Calculated properties

crystal; space group; system; theory; remark; result
Al3Ir; P63/mmc; randomly placed Ir vacancies, 6.2 per 100 lattice sites, or 25% of the Ir sites, atoms at rest, averaged over directions; r2SCAN + Kubo-Greenwood on PBEsol geometries; "not checked against measurements; the perfect host distorts too; many defects may have changed form on relaxing"; "residual resistivity ρ0 185 uOhm cm; residual resistivity per unit defect concentration 30 μΩ cm per % of sites"
gas-phase dissociative ionization e⁻ + Ga(CH2Ph)Cl2 → Ga(CH2Ph)Cl + Cl⁺ + 2 e⁻; -; -; r2SCAN-D4//ωB97X-D3(BJ); not checked against measurements; 0 K thermochemical threshold energy 17.24 eV
Ge-H bond cleavage in Ge(GeH3)2(SiH3)-H (SiGe cluster model) by aqueous HF; -; 3 additional explicit water molecules, 1 M etchant, direct pathway without adduct formation; B3LYP-D4/C-PCM; "this method missed its lab check; ωB97M-V's barriers for Ge and SiGe are far above those from measured etch rates"; Gibbs free energy increase at 25 °C between the two points that define the ωB97M-V barrier 144.9 kJ/mol
Co(0001) (clean surface); -; "surface Co atom (bonded to 9 Co, and to Al of the adsorbate; level with the adsorbate-free surface's top heavy atom; one of 3 alike) beside reacted AlMe2Cl (split into CH3Al (on Co), CH3 (on Co) and Cl (on Co)), adsorbate coverage of 1.19 per nm²"; PBEsol ΔSCF on r2SCAN+rVV10 geometries; "its lab check passed, but had no case like this; its calibration, in a metal, may not carry over; other products may be lower; about the mean of a spin-split line"; BE(Co 2p3/2) relative to the Fermi edge with single-line experimental calibration 778.19 eV
Ti at the Σ5 (210)[001] symmetric tilt grain boundary in fcc Cu; -; substituting for Cu, 3.5 solute atoms per nm²; r2SCAN + Landauer transport; "this method missed its lab check on pure metals' clean boundaries; the solute changed the boundary's structure; may not be converged"; "ΔRA relative to the clean boundary 0.344 fΩ m²; area-specific resistance 0.485 fΩ m²; mean electron reflection probability 36.0 %; Landauer conductance per unit cross-sectional area 0.7412 ×10¹⁵ S/m²"
InP (F-43m) with Si on 3.7% of the P sites (7.3×10²⁰ cm⁻³); -; periodic array of neutral dopants, at the undoped r2SCAN+rVV10 lattice, no spin-orbit coupling; TASK on r2SCAN geometries; the same calculation in HSE06 missed its lab check; "rigid-band blue shift of the absorption edge of the undoped host at the same hole density 0.368 eV; optical effective mass m*_opt (undoped host, rigid bands, same hole concentration) 0.500 m_e; unscreened plasma energy of the undoped host in the rigid-band approximation at the same hole concentration 1.42 eV"
β-Ga2O3 (C2/m) with Ti on 4.17% of the Ga sites (1.6×10²¹ cm⁻³); -; periodic array of neutral dopants, site beside 6 O, at the undoped r2SCAN lattice, site symmetry m, no spin-orbit coupling; LAK on r2SCAN geometries; "not checked against measurements; dopant states pin the Fermi level, so the carrier count is an estimate"; "mean energy of the lowest majority-spin Ti d level in the conduction band (above the valence band edge) 3.49 eV; bottom of the lowest majority-spin Ti d level in the conduction band (above the valence band edge) 3.45 eV; top of the lowest majority-spin Ti d level in the conduction band (above the valence band edge) 3.51 eV; occupation of the lowest majority-spin Ti d state in the CB 97 %; share on Ti of the lowest majority-spin Ti d level in the conduction band 88 %"
RuAl(210); Pm-3m; vicinal of (110), no reconstruction, 2nd-lowest-energy step termination at mid-range μ in PBEsol, lowest CN = 8 (Ru), Al step excess of −0.5 atoms per period over bulk and terrace contributions; LDA on rescaled PBEsol geometries; not checked against measurements; γ_surf (chemical potentials midway between the pure elements' limits) 3.63 J/m^2
H/4H-SiC(0001) (1 ML, Si on-top sites); -; band of the Si-H stretch of SiH bonded to three C (4 modes per cell) at the reacting site before the step Si-H* + SiMe3(NMe2) → Si-SiMe3* + HNMe2, slab model with a cell area of 1.0 nm²; DFT-PBEsol; -; mean bond distance of the stretching bonds 1.505 Å
W_n cluster (n = 5) on a clean wurtzite ZnO(10-10) slab; -; lowest-energy 3D or upright configuration; r2SCAN+rVV10; -; "shortest W-W distance in the cluster 2.32 Å; nearest-neighbour distance to surface O 2.02 Å; Bader charge transfer from the cluster to the support (positive when the cluster loses electrons) 1.63 e; μ_spin(cluster), Hirshfeld 0.0 μ_B; adhesion energy of the cluster to the support, without cluster relaxation energy (positive = attractive) 8.23 eV"
oxidative-addition intermediate for Co(CO)3(g) + SiH2Cl2(g) → CoH(SiHCl2)(CO)3(g); -; doublet, with both the old and the new bonds, off the path; ωB97M-V//ωB97X-D3(BJ); not checked against measurements; relative enthalpy ΔH at 298 K (isolated reactants taken as zero) -40.1 kJ/mol
Si-Si oxidation in the SiH(SiH3)2-SiH3 silicon cluster model by HOCl(aq); -; extra explicit H2O: 3, etchant: 1 mol/L, mechanism: one-step oxidation; LC-ωPBE-D3(BJ)/SMD//B3LYP-D4; this method missed its lab check; "ΔG‡ at 25 °C (maximum rise in G from the reactants or any prior minimum) 123.7 kJ/mol; log10 k (Eyring, per bond, k in s⁻¹, 25 °C, 1 M etchant) -8.9"
NH3* + Cl* → NH2* + HCl* on Rh(111) predosed to 4.0 Cl per nm²; -; periodic surface cell of 1.01 square nanometres; RPBE//rev-vdW-DF2; "not checked against measurements; an adsorbed state may be short-lived"; reaction energy relative to isolated adsorbed species, without coadsorbate interactions 1.42 eV
gas-phase reaction e + AgO → O⁺ + Ag + 2e; -; -; ωB97M-V//ωB97X-D3(BJ); "not checked against measurements; unsure, as CCSD(T) disagrees"; 0 K thermochemical threshold energy 15.89 eV
aqueous conversion of [ZnF2(OH)(H2O)]⁻ (tetrahedral, singlet) to [ZnF2(OH)]⁻ (trigonal planar, singlet); -; stoichiometry completed with H₂O(l); PBE0-D3(BJ)/SMD//B3LYP-D4 with no outer waters; not checked against measurements; standard Gibbs free energy change at 25 °C 13.6 kJ/mol
gas-phase dissociation SiMe(NH2)3 → SiMe(NH2)2 + NH2; -; -; B2GP-PLYP-D3(BJ)//ωB97X-D3(BJ); not checked against measurements; bond dissociation energy at 0 K 4.71 eV
a vacancy of Sn in free-standing monolayer SnSe (puckered); -; -; dielectric-dependent range-separated hybrid r2SCAN; "depends on the cell's size; one charge is never the lowest in HSE06 (negative U); an unsure charge correction; a charge is only barely stable; such values missed their lab check"; "double donor level (+2/+1) above Ev 0.15 eV; double donor level (+2/+1) below Ec 2.04 eV; (+2/+1) charge transition level relative to the vacuum level -4.93 eV"
HfZrO4; Pc; Al on Hf's site next to a vacancy of O, an ordered alloy, in its lowest form at each charge; DFT (r2SCAN); "the supercell may bias an open shell's anisotropy; not checked against measurements"; "rate of change of formation energy with (001) in-plane biaxial tensile strain at charge 0 70 meV/%; dE_f/dε (uniaxial stress ∥ [100], tensile ε > 0, q = 0) 5 meV/%"
C54 TiSi2; -; Pt(Ti); RPBE; not checked against measurements; "algebraically smallest eigenvalue of Pij, the elastic dipole tensor (positive if the crystal expands) -3.0 eV; middle principal value of the elastic dipole tensor Pij (positive = expands the crystal) -2.2 eV; highest principal component of the elastic dipole tensor, P_max (positive for expansion of the host) 1.8 eV"
amorphous In-Ga-Zn-O (In:Ga:Zn = 2:1:2); -; "Zn atom (bonded to 4 O; 3.15 Å from the defect) at an O vacancy holding two H (charge +2; as one H on metal and a hydroxyl; the missing O was bonded to 2 In, 1 Ga and 1 Zn; nearest metals Zn at 1.9 Å, In at 2.2 Å, Ga at 2.4 Å, In at 2.6 Å and Zn at 3.2 Å)"; LAK on r2SCAN geometries; "such values missed their lab check; a learned potential made the glass; the sign means little, as η is near 1"; ⁶⁷Zn quadrupole coupling C_Q (eQV_zz/h) -21.7 MHz
reaction of NH2OH, via its O atom, with the In2O3 cluster model In(OH)2(H2O)-OIn(OH)2(H2O) that breaks the In–O bond in aqueous solution; -; 3 additional explicit waters, etchant concentration 1 mol/L, via initial coordination of the entering group to the metal; B3LYP-D4/C-PCM; "this method missed its lab check; the metal has fewer neighbors than in many solids, so may react far more easily than its film; the metal may hold too few waters; ωB97M-V's barriers on metals are below measured ones; forms with a further bridge, which can be much lower, were left out"; Gibbs free energy increase at 25 °C between the two points that define the ωB97M-V barrier 47.5 kJ/mol
low-density a-InGaZnO4 model with ρ = 5.24 g·cm⁻³; -; "O atom (bonded to 1 In, 1 Ga and 1 Zn; 3.54 Å from the defect) at interstitial H (charge +1; as a hydroxyl; nearest metals Zn at 2.5 Å, In at 2.7 Å, Ga at 3.2 Å, Ga at 3.4 Å and Zn at 3.5 Å)"; LAK on r2SCAN geometries; "such values missed their lab check; a learned potential made the glass"; ¹⁷O quadrupolar coupling constant C_Q 3.72 MHz
the aqueous cleavage of the Ti-N bond of Ti(OOH)(OH)2-NHTi(OH)3 (a cluster model of titanium nitride in peroxide) by water; -; 3 further explicit waters, in pure water, hydrolysis; r2SCAN-D4/SMD//B3LYP-D4; "this method missed its lab check; the metal has fewer neighbors than in many solids, so may react far more easily than its film; the metal may hold too few waters; ωB97M-V's barriers on metals are below measured ones; forms with a further bridge, which can be much lower, were left out"; "ΔG‡ at 25 °C (maximum rise in G from the reactants or any prior minimum) 19.0 kJ/mol; log10 of the reaction rate per bond in 1/s from the Eyring equation for pure water at 25 °C 9.5"
coincidence interface of Al(111) with Ti(0001); -; 13:12 coincidence cell, rotation angle 16.1°, Ti strained by 0.2% and 0.2%; DFT-PBEsol; "the same calculation in r2SCAN missed its lab check; an idealized interface; a lower structure may exist; its electronic or magnetic state is unsure; the misfit has moved into the conductor"; "interfacial adhesion energy 3.37 J/m^2; work of separation along the original interface plane, each face keeping its interfacial atoms 3.77 J/m^2"